Calculated properties

SevenNet-0 (machine-learned potential) predicts that ZrIrNiSi2 (space group I-4m2) has a V/N of 14.9 Å³/atom.
rVV10 gives PtSnZr₂Te₈ (space group P3m1, No. 156) a DOS near EF (about ±0.4 eV) of 0.420 states/eV per atom, a Hill-averaged shear modulus GH of 15.09 GPa, an E_Hill of 39.66 GPa, an elastic stiffness c11 of 75.18 GPa, an elastic stiffness c12 of 27.97 GPa and an elastic stiffness c13 of 20.38 GPa.